Compound; Symmetry; Method; Result; measured
orthorhombic GeSbSe; Pnna; r²SCAN+rVV10; "Bader volume averaged over Ge sites 20.0 Å3; Bader volume averaged over Sb sites 33.0 Å3; Bader volume averaged over Se sites 36.1 Å3"; -
rhombohedral MnBr2; R-3m; r²SCAN+U+rVV10; bulk modulus K 22 GPa; MnBr2 (P-3m1): bulk modulus = 18.7 GPa
tetragonal IrGaAl4; I41/amd; r2SCAN; "electron occupation of the 5d subshell per iridium atom 8.3; band center ε_5d − EF of occupied Ir states -3.30 eV; electron occupation of the 4s subshell per gallium atom 1.0; band center ε_4s − EF of occupied Ga states -6.89 eV; electron occupation of the 4p subshell per gallium atom 2.6; band center ε_4p − EF of occupied Ga states -3.38 eV"; -
Ta2NbTe6; C2/m; r²SCAN+rVV10; "electron occupation of the 5p subshell per tellurium atom 4.2; band center ε_5p − EF of occupied Te states -3.11 eV"; -